Q: What does DFT (r2SCAN) give for Li2BaSiS4 (I-42m)?
A: The r.m.s. amplitude of thermal vibration of S along the c-axis at T = 298 K is 0.113 Å and the rms displacement of S perpendicular to c at 298 K is 0.103 Å.

Task: estimate the DFT (r2SCAN) result for CrFeP (Pnma).
Answer: mean linear CTE at room temperature 9.0 ×10⁻⁶ K⁻¹, mean coefficient of linear thermal expansion from 300 to 1000 K 10.2 ×10⁻⁶ K⁻¹, coefficient of thermal expansion at room temperature in the full quasiharmonic approximation 9.4 ×10⁻⁶ K⁻¹, mean Gruneisen coefficient γ(300 K) 1.58, thermal pressure coefficient at room temperature 4.8 MPa/K and ZPE-induced relative change in equilibrium volume 0.67 % of volume